Simulation summary

1T'''-MoS<sub>2</sub> (space group P31m) by evGW0 from r2SCAN => lowest direct quasiparticle bandgap at the evGW₀ level 1.17 eV
NaSiBO4 (space group P63) by evGW0 from r2SCAN => lowest direct quasiparticle bandgap at the evGW₀ level 9.56 eV